DFT results

Compound	Space group	System	Method	Remark	Result
orthorhombic hafnium zirconate	Pmmn, #59	(1 0 0) facet, 3.6 Å thick layer	DFT-PBE	-	VBM depth below vacuum 6.21 eV
monoclinic ScIn3Al2N6 (scandium indium aluminum nitride)	Cm, #8	-	PET-OMAD-S (machine-learned potential)	-	heat of formation -0.72 eV per atom
ZrSSe	-	neutral S vacancy (site 2 of 3) in a sheet, 24-atom cell, from the pure elements	PW91	doubtful: it includes the strain energy of another functional's geometry	E_form 3.03 eV
orthorhombic Al3P2As	Imm2, #44	-	DFT (LDA)	-	heat of formation -0.56 eV per atom